Computed values

At the transition-state theory on r2SCAN+rVV10 level, the reaction [C5H7O2]* + MoO2Cl2 → Cl* + [C5H7O2]MoO2Cl* at a full inhibitor layer of acetylacetone (enol) (bound by Hacac + OH* → C5H7O2* + H2O; 0.7 per nm²) on methylated a-SiO$_2$ representing SiOCH, with surface densities of 2.8 nm⁻² for Si-CH$_3$ and 1.4 nm⁻² for OH (1.45 nm² surface unit cell, gas-phase pressure of 10 Pa) (remark: not checked against measurements; from a constrained structure, not a true saddle; one patch of a glass that a learned potential made; the product can fall back, so it assumes a further step that takes 1 s; the slab may have a lower form; with estimated vibrations) shows a common logarithm of the net per-site reaction rate in s⁻¹ at 250 °C, competition from other reactions ignored of -23.1, a common logarithm of the net per-site reaction rate in s⁻¹ at 400 °C, competition from other reactions ignored of -20.9 and a common logarithm of the net per-site reaction rate in s⁻¹ at 550 °C, competition from other reactions ignored of -19.5.

According to transition-state theory on optB88-vdW//r2SCAN+rVV10, the reaction C3H9Si* + H2 → C3H10Si + H* at a full inhibitor layer of hexamethyldisilazane (bound by SiMe3(NHSiMe3) + H* → SiC3H9* + SiC3H11N; 2.7 per nm²) on non-crystalline Al$_2$O$_3$ with 7.2 surface OH groups per square nanometer (1.11 nm² surface unit cell, gas-phase pressure of 10 Pa) (remark: r2SCAN+rVV10 missed its lab check on layers' densities and losses; one patch of a glass that a learned potential made; the slab has a lower form; with estimated vibrations) has a common logarithm of the net per-site reaction rate in s⁻¹ at 150 °C, competition from other reactions ignored of -25.1, a common logarithm of the net per-site reaction rate in s⁻¹ at 250 °C, competition from other reactions ignored of -19.8, a common logarithm of the net per-site reaction rate in s⁻¹ at 350 °C, competition from other reactions ignored of -16.3 and a common logarithm of the net per-site reaction rate in s⁻¹ at 450 °C, competition from other reactions ignored of -13.7.

At the transition-state theory on rev-vdW-DF2//r2SCAN+rVV10 level, the reaction [C8H20NSi]* + HfCp(NMe2)3 → NMe2* + [C8H20NSi]Hf(C5H5)(NMe2)2* (HfCp(NMe2)3 = (cyclopentadienyl)tris(dimethylamido)hafnium) at a full inhibitor layer of butyl(dimethylamino)dimethylsilane (bound by SiMe2(nBu)(NMe2) → SiC8H20N* + ½ H2; 2.0 per nm²), less one molecule per cell, on pristine W(110) (1.48 nm² surface unit cell, gas-phase pressure of 10 Pa) (remark: not checked against measurements; with estimated vibrations) shows a common logarithm of the net per-site reaction rate in s⁻¹ at 150 °C, competition from other reactions ignored of -24.8, a common logarithm of the net per-site reaction rate in s⁻¹ at 250 °C, competition from other reactions ignored of -21.4 and a common logarithm of the net per-site reaction rate in s⁻¹ at 350 °C, competition from other reactions ignored of -19.1.

According to transition-state theory on rev-vdW-DF2//r2SCAN+rVV10, the reaction aniline → C6H6N* + H* (by C-H scission) on pristine Ru(0001) (1.01 nm² surface unit cell, gas-phase pressure of 10 Pa) (remark: this method missed its lab check on sticking probabilities; assumes that the H is carried off) has a common logarithm of the net per-site reaction rate in s⁻¹ at 150 °C, competition from other reactions ignored of 3.8, a common logarithm of the net per-site reaction rate in s⁻¹ at 250 °C, competition from other reactions ignored of 4.4, a common logarithm of the net per-site reaction rate in s⁻¹ at 350 °C, competition from other reactions ignored of 4.3 and a common logarithm of the net per-site reaction rate in s⁻¹ at 450 °C, competition from other reactions ignored of 4.3.

According to transition-state theory on optB88-vdW//r2SCAN+rVV10, the reaction N-H* + MoO2Br2 → N-MoO2Br* + HBr at a full inhibitor layer of acetylacetone (enol) (bound by Hacac + NH2* → C5H7O2* + NH3; 3.4 per nm²), less one molecule per cell, on amorphous Si3N4 with 4.3 NH2 and 4.3 NH per nm² (1.16 nm² cell, gas at 10 Pa) (remark: not checked against measurements; from a constrained structure, not a true saddle; its edge-sharing tetrahedra may be unusually reactive; one patch of a glass that a learned potential made; the products lie above the transition state; the slab has a lower form; with estimated vibrations) has a common logarithm of the net per-site reaction rate in s⁻¹ at 250 °C, competition from other reactions ignored of -2.2, a common logarithm of the net per-site reaction rate in s⁻¹ at 400 °C, competition from other reactions ignored of -1.5 and a common logarithm of the net per-site reaction rate in s⁻¹ at 550 °C, competition from other reactions ignored of -1.2.

According to transition-state theory on r2SCAN+rVV10, the reaction Ta(NMe2)5 → C10H29N5Ta* + H* (by C-H scission; Ta(NMe2)5 = pentakis(dimethylamido)tantalum) at a full inhibitor layer of acetylacetone (enol) (bound by Hacac → C5H7O2* + ½ H2; 2.7 per nm²), less one molecule per cell, on bare Cu(111) (1.48 nm² cell, gas at 10 Pa) (remark: not checked against measurements; a product has no bond to the surface, and might desorb; an unconfirmed saddle; assumes that the H is carried off; the inhibitors move aside, over an unknown barrier; with estimated vibrations) has a common logarithm of the net per-site reaction rate in s⁻¹ at 150 °C, competition from other reactions ignored of 2.7, a common logarithm of the net per-site reaction rate in s⁻¹ at 250 °C, competition from other reactions ignored of 1.9 and a common logarithm of the net per-site reaction rate in s⁻¹ at 350 °C, competition from other reactions ignored of 1.3.

According to transition-state theory on HSE06-D3(BJ)//r2SCAN+rVV10, the reaction O-H* + Ru(EtCp)2 → O-Ru(EtCp)* + EtCpH (Ru(EtCp)2 = bis(ethylcyclopentadienyl)ruthenium) at a full inhibitor layer of 3-hexyne (bound by hexyne + H* → C6H11*; 2.5 per nm²), less one molecule per cell, on non-crystalline HfO$_2$ with 6.7 surface OH groups per square nanometer (1.19 nm² surface unit cell, gas-phase pressure of 10 Pa) (remark: not checked against measurements; crowded by its periodic images; from a constrained structure, not a true saddle; one patch of a glass that a learned potential made; with estimated vibrations) has a common logarithm of the net per-site reaction rate in s⁻¹ at 150 °C, competition from other reactions ignored of -21.6, a common logarithm of the net per-site reaction rate in s⁻¹ at 250 °C, competition from other reactions ignored of -17.8 and a common logarithm of the net per-site reaction rate in s⁻¹ at 350 °C, competition from other reactions ignored of -15.2.